{"formula": "the gas-phase oxygen transfer CrO2Cl2 + CO → CrOCl2 + CO2", "xc": "PW6B95-D3(BJ)//ωB97X-D3(BJ)", "remark": "the same calculation in ωB97M-V missed its lab check on transition metals' reaction enthalpies", "molar reaction enthalpy ΔrH at T = 298 K [kJ/mol]": -221.5}
{"formula": "gaseous Co(CH2CHCH2)(CO)3", "xc": "PBE0-D3(BJ)", "dipole moment μ [D]": 2.04, "HOMO energy level [eV]": -6.68, "calculated E_LUMO − E_HOMO [eV]": 5.76, "zero-point energy, E_ZPE [kJ/mol]": 255.3, "Sm° (T = 298 K) [J/(mol K)]": 425}
{"formula": "one Fe atom on free-standing pristine monolayer 1H-MoTe2", "xc": "RPBE on r²SCAN+rVV10 geometries", "remark": "the same calculation in r2SCAN+rVV10 missed its lab check", "binding energy at the most stable site, relative to the free atom (positive = bound) [eV]": 2.83, "penetration transition-state energy vs. free atom [eV]": -0.19}
{"formula": "OH-terminated amorphous InGaZnO₄ (6.9 OH nm⁻²)", "case": "C atom (bonded to 3 H and C; one of 2 alike) of intact adsorbed AlMe2(OiPr), coverage 0.86 per nm²", "xc": "r²SCAN on r²SCAN+rVV10 geometries", "remark": "one small patch, and a learned potential made the glass; the surface is metastable, as it has a lower form; a bond of the surface opens", "Bader atomic charge q(C) in the electronic ground state [e]": -0.06, "Bader charge of C with the core hole (hole charge included) [e]": -1.10, "increase in the adsorbate's Bader electron population with the core hole (an overestimate of the charge transfer)": 0.08, "range of initial-state C 1s core-level shifts among like atoms (max − min) [eV]": 0.24}
{"formula": "AlAs", "case": "Ni in an interstitial position (Niᵢ), neutral, 1e20 defects/cm³, 300 K, relaxation-time approximation", "xc": "PBEsol (partly with r²SCAN force constants) + T-matrix and Boltzmann transport", "remark": "the same calculation in r2SCAN missed its lab check; rough, as an atom is too loosely held to be harmonic", "frequency at which the cumulative κL reaches 50% of its total [THz]": 1.4, "MFP below which phonons contribute 50% of the lattice thermal conductivity [nm]": 200}
{"formula": "amorphous 2:3:1 indium-gallium-zinc oxide", "case": "O atom (bonded to 2 In and 1 Ga; 1.66 Å from the defect) at interstitial H (charge -1; as a hydroxyl; nearest metals Zn at 2.4 Å, In at 2.5 Å, In at 2.5 Å, In at 2.6 Å and In at 2.9 Å)", "xc": "DFT-r2SCAN", "remark": "such values missed their lab check; a learned potential made the glass; metals trap two of the electrons, and in HSE06 such forms are almost never as stable as charge +1; includes a lasting rearrangement of the glass", "¹⁷O C_Q [MHz]": 4.36, "η (EFG)": 0.39}
{"formula": "neutral complex [WF₅(H₂O)] in water", "case": "octahedral, doublet", "xc": "B3LYP-D4/C-PCM with no outer waters", "O–H distance for the bond involving the most positive hydrogen atom [Å]": 0.976, "ZPE correction [kJ/mol]": 91.4, "coordination number of W": 6}
{"formula": "B1 HfN", "case": "r2SCAN structure", "xc": "LAK + Boltzmann transport with a constant relaxation time", "remark": "the same calculation in r2SCAN missed its lab check on Hall coefficients for a constant mean free path", "ordinary RH at 295 K (low-field limit, negative if electron-like) [×10⁻¹⁰ m³/C]": -1.23}
{"formula": "tetragonal Hf₀.₅Zr₀.₅O₂ (P42/nmc) whose cation sites are 12.5% Y and 6.25% Ti and whose O sites are 3.12% vacant for charge compensation", "case": "stress-free, one quasi-random Hf13Zr13Y4Ti2O62 cell", "xc": "DFT-r2SCAN", "remark": "not checked against measurements; the tetragonal cell is distorted, and is tetragonal only on average", "smallest of the three pseudocubic lattice parameters [Å]": 5.108, "intermediate pseudo-cubic cell parameter [Å]": 5.123, "longest cell edge in the pseudocubic setting [Å]": 5.200}
{"formula": "hydrogen interstitial close to the amorphous HfO₂/amorphous InGaZnO₄ interface", "case": "1.7 Å into the amorphous HfO2 from interface 1, bonded to 1 O at charge +1, bonded to 1 O at charge -1", "xc": "TASK", "remark": "one site in one model; shallow levels aren't counted", "stable charge q between the valence and conduction band edges of a-InGaZnO₄ [e]": 1}
{"formula": "reaction SiCH3* → CH3* + Si* on Si-terminated CoSi2(111) precovered with 16.1 Si per nm²", "case": "1.12 nm² cell", "xc": "rev-vdW-DF2", "remark": "this method missed its lab check on clean surfaces' barriers", "activation energy (Ea) relative to the adsorbed reactant state [eV]": 1.84, "Ea,rev (from separately adsorbed products) [eV]": 2.14, "transition-state destabilisation relative to the clean surface, both energies referenced to the gas (positive = less stable) [eV]": 1.11}
{"formula": "monoclinic HfO2", "sg": "P21/c", "case": "Zr on Hf's site, net spin 0 μB at charge 0 and 1 μB at charge -1", "xc": "HSE06 + one-dimensional multiphonon theory", "remark": "from an extrapolated curve; near or past the s-wave limit, so it only shows fast capture; such values missed their lab check badly, and real capture can be far faster", "electron capture cross section by direct multiphonon emission at 300 K for the defect in charge state 0 [cm²]": 1.2e-15, "electron capture cross section by direct multiphonon emission at 150 K for the defect in charge state 0 [cm²]": 3.3e-16, "electron capture cross section by direct multiphonon emission at 450 K for the defect in charge state 0 [cm²]": 2.7e-15, "electron trapping coefficient at 300 K via direct multiphonon emission, trap charge state 0 prior to capture [cm³/s]": 1.1e-08, "apparent activation energy for thermally activated electron capture, from σn(T) near 300 K, capture at charge 0 [eV]": 0.06}
{"formula": "methylated amorphous SiO2 (a model of SiOCH), with 2.8 Si-CH3 and 1.4 OH per nm²", "case": "full inhibitor layer of tris(dimethylamino)(methyl)silane (bound by SiMe(NMe2)3 + H* → SiC5H15N2* + C2H7N), 1.45 nm² cell, 0.7 molecules per nm²", "xc": "r²SCAN+rVV10", "remark": "another form might fill its gaps; one patch of a glass that a learned potential made; the slab may have a lower form", "fractional coverage based on van der Waals radii": 0.31, "diameter of the largest pinhole in the layer [Å]": 8.7, "average elevation of the molecules' outermost atoms above the surface [Å]": 3.9}
{"formula": "AlN", "case": "Al vacancy (V_{Al}), charge -1, spin 1, about Cs symmetry, nucleus: Al with 4 N at 1.87 to 1.90 Å, 1.87 Å from the atom with the most spin", "xc": "PBEsol on HSE06 geometries", "quadrupole coupling constant CQ(²⁷Al) [MHz]": 3.93, "N↑ − N↓ in the atom's Voronoi cell [electrons]": 0.002}
{"formula": "surface reaction CHNH_ads → CH_ads + NH_ads at the Al-terminated (001) surface of θ-CuAl₂", "xc": "harmonic transition-state theory on optB88-vdW//rev-vdW-DF2", "remark": "the same calculation in rev-vdW-DF2 missed its lab check on barriers", "base-10 logarithm of the forward reaction rate constant in s⁻¹ at 200 °C": 3.9, "base-10 logarithm of the forward reaction rate constant in s⁻¹ at 300 °C": 5.5, "base-10 logarithm of the forward reaction rate constant in s⁻¹ at 400 °C": 6.6, "lg(k_rev/s⁻¹) at 300 °C, site-normalised, unit coverages": -7.9}
{"formula": "an isolated pair of neutral K and Ta atoms", "case": "lowest electronic state found, relative to the separate atoms", "xc": "scalar-relativistic PBE0", "remark": "not checked against measurements; lacks spin-orbit coupling, which matters here", "pair potential V(r) at r = 1.6 Å [eV]": 12.79, "pair potential V(r) at r = 1.8 Å [eV]": 5.809, "pair potential V(r) at r = 2 Å [eV]": 2.745, "pair potential V(r) at r = 2.2 Å [eV]": 1.299, "pair potential V(r) at r = 2.4 Å [eV]": 0.357, "pair potential V(r) at r = 2.6 Å [eV]": -0.209}
{"formula": "aqueous C4H7NO4", "case": "singlet, protonated at amine N and carboxyl O; ligand, in any protonation state: iminodiacetate", "xc": "ωB97M-V/SMD//B3LYP-D4 with no outer waters", "minimum donor-atom IAO partial charge [e]": -0.74, "q_IAO(most positive H) [e]": 0.438}
{"formula": "monoclinic Ga₂O₃", "case": "As substitutional on Ga (As_{Ga}), octahedral Ga site, neutral", "xc": "DFT-PBEsol", "As self-force constant along the softest principal axis [eV/Å²]": 13.4, "intermediate principal value of the onsite force-constant tensor Φii of the arsenic atom [eV/Å²]": 15.0, "on-site spring constant k_max of arsenic in the direction of greatest stiffness [eV/Å²]": 17.6}
{"formula": "α-As₂Te₃", "case": "S substitutional on Te (S_{Te}), on the 4i site with 3 As neighbours at a mean 2.82 Å", "xc": "DD-RSH-CAM", "remark": "a further charge may be stable; this method missed its lab check", "sole stable charge state [e]": 0.00}
{"formula": "CH₂NH(ads) → CH₂N(ads) + H(ads) on the Ru(10-15) surface", "xc": "r²SCAN+rVV10//rev-vdW-DF2", "remark": "not checked against measurements", "ΔE_rxn (species adsorbed separately) [eV]": -0.40}
{"formula": "gaseous Pt(CO)3(NH3)", "case": "name: amminetricarbonylplatinum", "xc": "ωB97X-D3(BJ)", "vibrational zero-point energy [eV]": 1.655}
{"formula": "amorphous 4:2:3 indium-gallium-zinc oxide", "case": "Zn atom (bonded to 4 O; 3.64 Å from the defect) at an O vacancy holding one H (charge -1; as H on metal; the missing O was bonded to 1 In, 1 Ga and 2 Zn; nearest metals In at 1.4 Å, In at 2.1 Å, In at 2.1 Å, Zn at 3.0 Å and Ga at 3.4 Å)", "xc": "LAK on r²SCAN geometries", "remark": "such values missed their lab check; a learned potential made the glass; metals trap two of the electrons, and in HSE06 such forms are almost never as stable as charge +1; the sign means little, as η is near 1", "⁶⁷Zn C_Q [MHz]": 23.7}
{"formula": "a-InZnO (In:Zn = 1:5)", "case": "O atom (bonded to 1 In and 3 Zn; 3.19 Å from the defect) at interstitial H (charge -1; as H on metal; nearest metals Zn at 1.6 Å, Zn at 1.7 Å, Zn at 2.7 Å, Zn at 2.8 Å and In at 2.8 Å)", "xc": "HSE06 on r²SCAN geometries", "remark": "such values missed their lab check; a learned potential made the glass; usually not the lowest form at this charge", "¹⁷O C_Q [MHz]": -1.22}
{"formula": "SiF₂ adsorbate on the Si termination of hexagonal MoSi₂(10-11)", "xc": "detailed balance with unit sticking on RPBE//rev-vdW-DF2", "remark": "the same calculation in rev-vdW-DF2 missed its lab check on binding energies", "log10 of the rate constant for desorption in s⁻¹ at 200 °C": 0.2, "log10 of the rate constant for desorption in s⁻¹ at 300 °C": 3.1, "log10 of the rate constant for desorption in s⁻¹ at 400 °C": 5.1}